Relaxed structures from a DFT study of NH2NH adsorbed on Rh(211) precovered with 1.7 (EtCp) per nm²

They can include metastable forms and reference structures, such as a clean host or a free molecule. Learned potentials proposed many of the starting structures, and made any amorphous part.

A slab (C21H30N2Rh120), relaxed in rev-vdW-DF2 with the first 60 atoms held:
173
Lattice="13.4753 0 0 -2.6951 13.2031 0 0 0 25" pbc="T T F"
Rh 6.738 0 6
Rh -0.27 1.32 6
Rh 6.199 2.641 6
Rh -0.808 3.961 6
Rh 5.66 5.281 6
Rh -1.347 6.601 6
Rh 5.121 7.922 6
Rh -1.887 9.242 6
Rh 4.582 10.562 6
Rh -2.426 11.883 6
Rh 2.156 0.44 6.778
Rh 8.624 1.76 6.778
Rh 1.617 3.081 6.778
Rh 8.085 4.401 6.778
Rh 1.078 5.721 6.778
Rh 7.546 7.042 6.778
Rh 0.539 8.362 6.778
Rh 7.007 9.682 6.778
Rh 0 11.002 6.778
Rh 6.468 12.323 6.778
Rh 11.05 0.88 7.556
Rh 4.043 2.2 7.556
Rh 10.511 3.521 7.556
Rh 3.504 4.841 7.556
Rh 9.972 6.161 7.556
Rh 2.965 7.482 7.556
Rh 9.433 8.802 7.556
Rh 2.426 10.122 7.556
Rh 8.894 11.443 7.556
Rh 1.887 12.763 7.556
Rh 0 0 8.334
Rh 6.468 1.32 8.334
Rh -0.539 2.641 8.334
Rh 5.929 3.961 8.334
Rh -1.078 5.281 8.334
Rh 5.39 6.601 8.334
Rh -1.617 7.922 8.334
Rh 4.851 9.242 8.334
Rh -2.156 10.562 8.334
Rh 4.312 11.883 8.334
Rh 8.894 0.44 9.112
Rh 1.887 1.76 9.112
Rh 8.355 3.081 9.112
Rh 1.347 4.401 9.112
Rh 7.816 5.721 9.112
Rh 0.808 7.042 9.112
Rh 7.277 8.362 9.112
Rh 0.27 9.682 9.112
Rh 6.738 11.002 9.112
Rh -0.269 12.323 9.112
Rh 4.312 0.88 9.89
Rh 10.78 2.2 9.89
Rh 3.773 3.521 9.89
Rh 10.241 4.841 9.89
Rh 3.234 6.161 9.89
Rh 9.702 7.482 9.89
Rh 2.695 8.802 9.89
Rh 9.163 10.122 9.89
Rh 2.156 11.443 9.89
Rh 8.624 12.763 9.89
Rh 13.187 1.316 10.66
Rh 6.183 2.633 10.65
Rh 12.648 3.957 10.659
Rh 5.644 5.277 10.651
Rh 12.109 6.603 10.661
Rh 5.1 7.928 10.66
Rh 11.575 9.242 10.66
Rh 4.568 10.561 10.662
Rh 11.042 11.877 10.659
Rh 4.026 13.199 10.669
Rh 2.137 0.429 11.4
Rh 8.601 1.757 11.427
Rh 1.598 3.075 11.39
Rh 8.062 4.381 11.418
Rh 1.057 5.729 11.396
Rh 7.515 7.039 11.4
Rh 0.515 8.367 11.421
Rh 6.991 9.702 11.422
Rh -0.011 10.988 11.418
Rh 6.454 12.312 11.425
Rh 11.048 0.886 12.21
Rh 4.041 2.204 12.2
Rh 10.509 3.516 12.185
Rh 3.5 4.849 12.173
Rh 9.979 6.152 12.19
Rh 2.965 7.492 12.22
Rh 9.432 8.815 12.198
Rh 2.429 10.114 12.197
Rh 8.899 11.448 12.185
Rh 1.894 12.752 12.208
Rh -0.002 0.009 13.024
Rh 6.465 1.324 13.033
Rh -0.54 2.642 13.044
Rh 5.92 3.956 13.015
Rh -1.076 5.275 13.034
Rh 5.373 6.608 13.012
Rh 11.855 7.927 13.033
Rh 4.847 9.248 13.024
Rh 11.316 10.572 13.036
Rh 4.306 11.873 13.026
Rh 8.866 0.434 13.67
Rh 1.864 1.771 13.695
Rh 1.301 4.382 13.689
Rh 7.781 5.74 13.675
Rh 0.791 7.001 13.683
Rh 7.252 8.326 13.67
Rh -0.296 12.354 13.683
Rh 8.281 3.092 13.847
Rh 0.211 9.675 13.819
Rh 6.689 10.983 13.887
Rh 4.255 0.911 14.42
Rh 10.172 4.848 14.449
Rh 9.655 7.473 14.4
Rh 8.632 12.75 14.439
Rh 10.704 2.197 14.464
Rh 3.741 3.508 14.47
Rh 3.191 6.111 14.474
Rh 2.627 8.763 14.481
Rh 9.118 10.077 14.484
Rh 2.085 11.437 14.48
H 5.835 5.236 15.783
C 8.448 3.221 16.008
N 3.89 4.9 15.97
C 0.319 9.724 15.97
C 6.641 10.251 15.968
C 6.625 11.683 16.012
H 5.761 9.613 16.073
H -2.084 12.12 16.079
H 5.726 12.287 16.136
H 5.976 0.363 16.234
H -0.724 9.526 16.241
C 9.486 2.201 16.266
H 7.41 3.051 16.319
C 9.106 4.521 16.288
H 10.952 7.131 16.32
C 1.372 8.725 16.259
C 8.01 9.81 16.31
C 0.935 11.04 16.267
C 7.977 12.166 16.35
C 10.733 2.857 16.542
H 1.143 7.695 16.537
H 9.227 1.189 16.57
C 10.502 4.31 16.571
N 5.167 5.151 16.566
H 8.54 5.405 16.591
C 2.588 9.414 16.582
C 2.319 10.86 16.616
C 8.82 10.976 16.552
H 0.34 11.907 16.553
H 3.222 4.744 16.732
H 8.213 8.828 16.745
H -1.026 5.151 16.783
H 11.6 2.4 17.026
H 5.137 6.069 17.033
H 8.118 13.049 16.983
H 3.443 8.973 17.099
C -2.465 12.164 17.114
H 10.501 13.133 17.229
C 5.669 0.071 17.258
C 11.463 5.236 17.274
C 11.045 6.701 17.343
H 10.601 10.036 17.267
H 4.217 11.5 17.342
H 4.619 0.379 17.398
C 10.068 10.994 17.393
C 3.157 11.774 17.473
H -1.613 12.149 17.81
H 10.081 6.829 17.859
H 11.798 7.301 17.877
H 6.278 0.651 17.969
H 11.603 4.852 18.305
H 9.75 11.03 18.455
H 2.921 11.531 18.529

A slab (C21H30N2Rh120), relaxed in rev-vdW-DF2 with the first 60 atoms held:
173
Lattice="13.4753 0 0 -2.6951 13.2031 0 0 0 25" pbc="T T F"
Rh 6.738 0 6
Rh -0.27 1.32 6
Rh 6.199 2.641 6
Rh -0.808 3.961 6
Rh 5.66 5.281 6
Rh -1.347 6.601 6
Rh 5.121 7.922 6
Rh -1.887 9.242 6
Rh 4.582 10.562 6
Rh -2.426 11.883 6
Rh 2.156 0.44 6.778
Rh 8.624 1.76 6.778
Rh 1.617 3.081 6.778
Rh 8.085 4.401 6.778
Rh 1.078 5.721 6.778
Rh 7.546 7.042 6.778
Rh 0.539 8.362 6.778
Rh 7.007 9.682 6.778
Rh 0 11.002 6.778
Rh 6.468 12.323 6.778
Rh 11.05 0.88 7.556
Rh 4.043 2.2 7.556
Rh 10.511 3.521 7.556
Rh 3.504 4.841 7.556
Rh 9.972 6.161 7.556
Rh 2.965 7.482 7.556
Rh 9.433 8.802 7.556
Rh 2.426 10.122 7.556
Rh 8.894 11.443 7.556
Rh 1.887 12.763 7.556
Rh 0 0 8.334
Rh 6.468 1.32 8.334
Rh -0.539 2.641 8.334
Rh 5.929 3.961 8.334
Rh -1.078 5.281 8.334
Rh 5.39 6.601 8.334
Rh -1.617 7.922 8.334
Rh 4.851 9.242 8.334
Rh -2.156 10.562 8.334
Rh 4.312 11.883 8.334
Rh 8.894 0.44 9.112
Rh 1.887 1.76 9.112
Rh 8.355 3.081 9.112
Rh 1.347 4.401 9.112
Rh 7.816 5.721 9.112
Rh 0.808 7.042 9.112
Rh 7.277 8.362 9.112
Rh 0.27 9.682 9.112
Rh 6.738 11.002 9.112
Rh -0.269 12.323 9.112
Rh 4.312 0.88 9.89
Rh 10.78 2.2 9.89
Rh 3.773 3.521 9.89
Rh 10.241 4.841 9.89
Rh 3.234 6.161 9.89
Rh 9.702 7.482 9.89
Rh 2.695 8.802 9.89
Rh 9.163 10.122 9.89
Rh 2.156 11.443 9.89
Rh 8.624 12.763 9.89
Rh 5.641 5.27 10.648
Rh 5.097 7.935 10.641
Rh 6.723 0.002 10.668
Rh 13.185 1.314 10.658
Rh 6.176 2.652 10.692
Rh 12.648 3.956 10.656
Rh 12.111 6.601 10.66
Rh 11.576 9.239 10.657
Rh 4.57 10.566 10.661
Rh 11.042 11.874 10.657
Rh 2.131 0.421 11.398
Rh 8.595 1.762 11.43
Rh 1.599 3.075 11.388
Rh 8.048 4.377 11.439
Rh 1.062 5.724 11.394
Rh 7.515 7.039 11.394
Rh 0.517 8.362 11.424
Rh 6.992 9.705 11.421
Rh -0.013 10.981 11.417
Rh 6.452 12.315 11.426
Rh 11.045 0.888 12.206
Rh 4.031 2.172 12.178
Rh 10.509 3.516 12.185
Rh 3.5 4.851 12.168
Rh 9.984 6.154 12.185
Rh 2.966 7.498 12.212
Rh 9.434 8.815 12.191
Rh 2.427 10.119 12.194
Rh 8.892 11.444 12.181
Rh 1.899 12.736 12.202
Rh 5.383 6.634 12.935
Rh 6.465 1.326 13.04
Rh -0.535 2.644 13.023
Rh -1.073 5.284 13.024
Rh -1.617 7.929 13.025
Rh 4.848 9.259 13.023
Rh 11.317 10.561 13.037
Rh 4.307 11.88 13.03
Rh 10.755 13.186 13.011
Rh 5.937 4 13.222
Rh 8.873 0.438 13.676
Rh 1.839 1.739 13.69
Rh 1.302 4.388 13.69
Rh 7.822 5.771 13.677
Rh 0.825 6.987 13.684
Rh 7.259 8.336 13.672
Rh -0.31 12.342 13.677
Rh 0.214 9.666 13.823
Rh 8.328 3.073 13.879
Rh 6.687 10.986 13.893
Rh 4.234 0.873 14.41
Rh 3.599 3.443 14.43
Rh 9.673 7.484 14.4
Rh 8.632 12.744 14.437
Rh 10.749 2.193 14.461
Rh 10.2 4.853 14.45
Rh 3.253 6.129 14.472
Rh 2.631 8.769 14.483
Rh 9.12 10.081 14.485
Rh 2.081 11.434 14.482
N 5.301 4.216 15.193
H 5.764 6.194 15.496
N 4.966 5.551 15.679
H 5.842 3.706 15.901
C 8.554 3.186 16.038
C 0.321 9.714 15.974
C 6.637 10.263 15.972
C 6.648 11.695 16.023
H 5.746 9.643 16.082
H -2.064 12.065 16.091
H -0.723 9.518 16.245
H 5.761 12.317 16.151
H 5.942 0.359 16.262
C 9.622 2.194 16.293
C 9.182 4.507 16.305
H 10.96 7.167 16.313
C 1.372 8.712 16.258
C 8 9.796 16.308
C 0.941 11.028 16.273
H 7.55 2.966 16.427
C 8.01 12.151 16.358
C 10.857 2.886 16.532
H 1.142 7.681 16.53
H 9.389 1.185 16.626
C 10.59 4.332 16.561
H 8.603 5.38 16.613
C 2.591 9.398 16.578
C 2.326 10.845 16.615
C 8.832 10.946 16.554
H 0.348 11.896 16.56
H -0.957 5.226 16.731
H 4.751 5.508 16.684
H 8.188 8.807 16.731
H 11.753 2.454 16.984
H 8.173 13.029 16.992
H 3.442 8.955 17.101
C -2.442 12.103 17.127
C 11.541 5.281 17.245
C 5.665 0.049 17.29
C 11.086 6.734 17.332
H 10.6 9.979 17.264
H 4.231 11.491 17.315
H 10.536 13.077 17.251
C 10.078 10.942 17.397
H 4.617 0.344 17.462
C 3.172 11.75 17.473
H -1.589 12.072 17.822
H 10.129 6.835 17.867
H 11.833 7.351 17.853
H 6.29 0.617 17.997
H 11.717 4.897 18.27
H 9.759 10.975 18.459
H 2.96 11.486 18.529

A slab (C21H30N2Rh120), relaxed in rev-vdW-DF2 with the first 60 atoms held:
173
Lattice="13.4753 0 0 -2.6951 13.2031 0 0 0 25" pbc="T T F"
Rh 6.738 0 6
Rh -0.27 1.32 6
Rh 6.199 2.641 6
Rh -0.808 3.961 6
Rh 5.66 5.281 6
Rh -1.347 6.601 6
Rh 5.121 7.922 6
Rh -1.887 9.242 6
Rh 4.582 10.562 6
Rh -2.426 11.883 6
Rh 2.156 0.44 6.778
Rh 8.624 1.76 6.778
Rh 1.617 3.081 6.778
Rh 8.085 4.401 6.778
Rh 1.078 5.721 6.778
Rh 7.546 7.042 6.778
Rh 0.539 8.362 6.778
Rh 7.007 9.682 6.778
Rh 0 11.002 6.778
Rh 6.468 12.323 6.778
Rh 11.05 0.88 7.556
Rh 4.043 2.2 7.556
Rh 10.511 3.521 7.556
Rh 3.504 4.841 7.556
Rh 9.972 6.161 7.556
Rh 2.965 7.482 7.556
Rh 9.433 8.802 7.556
Rh 2.426 10.122 7.556
Rh 8.894 11.443 7.556
Rh 1.887 12.763 7.556
Rh 0 0 8.334
Rh 6.468 1.32 8.334
Rh -0.539 2.641 8.334
Rh 5.929 3.961 8.334
Rh -1.078 5.281 8.334
Rh 5.39 6.601 8.334
Rh -1.617 7.922 8.334
Rh 4.851 9.242 8.334
Rh -2.156 10.562 8.334
Rh 4.312 11.883 8.334
Rh 8.894 0.44 9.112
Rh 1.887 1.76 9.112
Rh 8.355 3.081 9.112
Rh 1.347 4.401 9.112
Rh 7.816 5.721 9.112
Rh 0.808 7.042 9.112
Rh 7.277 8.362 9.112
Rh 0.27 9.682 9.112
Rh 6.738 11.002 9.112
Rh -0.269 12.323 9.112
Rh 4.312 0.88 9.89
Rh 10.78 2.2 9.89
Rh 3.773 3.521 9.89
Rh 10.241 4.841 9.89
Rh 3.234 6.161 9.89
Rh 9.702 7.482 9.89
Rh 2.695 8.802 9.89
Rh 9.163 10.122 9.89
Rh 2.156 11.443 9.89
Rh 8.624 12.763 9.89
Rh 6.726 0 10.663
Rh 13.197 1.315 10.662
Rh 6.183 2.636 10.677
Rh 12.651 3.958 10.662
Rh 5.652 5.276 10.658
Rh 12.115 6.592 10.662
Rh 5.103 7.916 10.658
Rh 11.57 9.241 10.659
Rh 4.563 10.565 10.661
Rh 11.034 11.881 10.658
Rh 2.146 0.428 11.411
Rh 8.611 1.752 11.425
Rh 1.596 3.072 11.41
Rh 8.069 4.397 11.422
Rh 1.064 5.695 11.424
Rh 7.528 7.022 11.414
Rh 0.521 8.363 11.385
Rh 6.977 9.678 11.398
Rh -0.027 11.009 11.415
Rh 6.452 12.343 11.421
Rh 11.053 0.884 12.185
Rh 4.051 2.184 12.22
Rh 10.51 3.528 12.214
Rh 3.516 4.83 12.165
Rh 9.973 6.154 12.188
Rh 2.964 7.474 12.195
Rh 9.437 8.793 12.191
Rh 2.421 10.14 12.195
Rh 8.889 11.455 12.196
Rh 1.889 12.763 12.195
Rh 13.469 0.001 13.034
Rh 6.463 1.31 13.033
Rh 12.929 2.645 13.024
Rh -1.072 5.284 13.046
Rh 5.383 6.596 13.023
Rh 11.856 7.915 13.027
Rh 4.832 9.241 13.031
Rh 11.315 10.566 13.03
Rh 4.306 11.888 13.023
Rh 5.909 3.955 13.052
Rh 1.855 1.748 13.658
Rh 8.323 3.075 13.67
Rh 0.776 7.057 13.684
Rh 7.238 8.379 13.672
Rh 0.243 9.649 13.672
Rh 6.709 10.968 13.667
Rh 1.318 4.42 13.785
Rh 7.74 5.726 13.837
Rh -0.329 12.314 13.824
Rh 8.846 0.42 13.888
Rh 10.786 2.187 14.439
Rh 3.694 3.536 14.447
Rh 9.63 7.486 14.449
Rh 2.637 8.784 14.408
Rh 9.116 10.114 14.399
Rh 4.253 0.86 14.496
Rh 10.165 4.836 14.472
Rh 3.207 6.228 14.455
Rh 2.085 11.396 14.477
Rh 8.582 12.717 14.483
N 2.102 4.101 15.691
C 8.789 1.118 16.014
C 7.894 5.85 15.995
C -0.213 12.353 15.974
C 6.111 12.889 15.971
H 0.095 1.507 16.055
H 7.891 1.724 16.137
H 5.233 12.248 16.077
C 0.811 11.32 16.245
C 3.14 0.442 16.292
C 8.939 4.841 16.267
N 2.435 5.385 16.275
H 6.854 5.67 16.29
C 8.536 7.159 16.274
H 10.351 9.789 16.331
H -1.26 12.179 16.251
C 7.479 12.449 16.311
C 10.141 1.603 16.352
H 5.447 2.933 16.379
H 1.601 3.496 16.355
C 10.985 0.413 16.549
C 10.176 5.511 16.549
H 0.554 10.29 16.497
C 4.518 0.214 16.634
H 2.573 1.318 16.606
H 8.688 3.828 16.575
H 1.593 5.89 16.583
C 9.932 6.963 16.571
H 7.955 8.039 16.56
C 2.048 11.965 16.578
H 7.682 11.467 16.745
H 11.866 7.829 16.801
H 10.279 2.484 16.989
H 11.041 5.063 17.045
H 3.101 5.279 17.05
C -0.286 1.584 17.09
H 2.888 11.489 17.09
H 12.683 2.559 17.178
H 6.448 0.792 17.32
C 10.875 7.898 17.286
H 10.062 12.669 17.279
C 12.233 0.43 17.391
C 5.231 2.58 17.404
C 10.44 9.358 17.355
C 5.398 1.067 17.51
H 4.2 2.884 17.65
H 0.562 1.57 17.794
H 9.468 9.473 17.86
H 11.181 9.966 17.896
H 5.909 3.096 18.101
H 11.012 7.514 18.317
H 11.919 0.49 18.453
H 5.203 0.757 18.558
